Computed values

Within transition-state theory on ωB97M-V//r2SCAN+rVV10 with a CCSD(T) cluster correction, the reaction GeCl2(g) + H* → GeHCl2* (insertion in a surface bond) at a surface Si atom on H-covered Si(111) (surface supercell of 1.15 nm²) (remark: not checked against measurements) is found to have a log10 of the rate of crossing the barrier in s⁻¹ (from the gas at 1 Torr, per free site, 400 °C) of -5.0, a log10 of the rate of crossing the barrier in s⁻¹ (from the gas at 1 Torr, per free site, 600 °C) of -3.5, a log10 of the rate of crossing the barrier in s⁻¹ (from the gas at 1 Torr, per free site, 800 °C) of -2.5, a log10 of the rate of crossing the barrier in s⁻¹ (from the gas at 1 Torr, per free site, 1000 °C) of -1.8, a log10 of the rate constant of crossing the barrier in s⁻¹ (from the adsorbed state, 400 °C) of 3.7 and a log10 of the rate constant of crossing the barrier in s⁻¹ (from the adsorbed state, 600 °C) of 5.6. The etch step (*O)3SiF + HF(g) → (*O)2SiF2 + *OH (HF breaking the Si-O back bond, with a neighbouring group of the surface as the proton's relay) on α-cristobalite SiO2(101) surface with 4.9 NH2 groups per nm² (in-plane cell area of 1.63 nm²) was studied in transition-state theory on rev-vdW-DF2//r2SCAN+rVV10 (remark: r2SCAN+rVV10 missed its lab check on barriers; the surface is metastable, as it has a lower form), where its log10 of the rate of crossing the barrier in s⁻¹ (from the gas at 1 Torr, per free site, 25 °C) equals -5.8, its log10 of the rate of crossing the barrier in s⁻¹ (from the gas at 1 Torr, per free site, 250 °C) equals -2.4, its log10 of the rate of crossing the barrier in s⁻¹ (from the gas at 1 Torr, per free site, 600 °C) equals -0.5, its log10 of the rate constant of crossing the barrier in s⁻¹ (from the adsorbed state, 25 °C) equals -5.7, its log10 of the rate constant of crossing the barrier in s⁻¹ (from the adsorbed state, 250 °C) equals 2.0 and its log10 of the rate constant of crossing the barrier in s⁻¹ (from the adsorbed state, 600 °C) equals 6.1. Within transition-state theory on r2SCAN+rVV10, the reaction Ge-H* + Si2Cl6 → Ge-Si(SiCl3)Cl2* + HCl (ligand exchange on a hydrogen-ended surface; SiCl3 = trichlorosilyl) on Ge(111), with one H on each top Ge atom (surface supercell of 1.25 nm²) (remark: not checked against measurements) is found to have a log10 of the rate of crossing the barrier in s⁻¹ (from the gas at 1 Torr, per free site, 100 °C) of -23.0, a log10 of the rate of crossing the barrier in s⁻¹ (from the gas at 1 Torr, per free site, 200 °C) of -18.0, a log10 of the rate of crossing the barrier in s⁻¹ (from the gas at 1 Torr, per free site, 300 °C) of -14.7, a log10 of the rate of crossing the barrier in s⁻¹ (from the gas at 1 Torr, per free site, 400 °C) of -12.3, a log10 of the rate constant of crossing the barrier in s⁻¹ (from the adsorbed state, 100 °C) of -14.3 and a log10 of the rate constant of crossing the barrier in s⁻¹ (from the adsorbed state, 200 °C) of -8.6.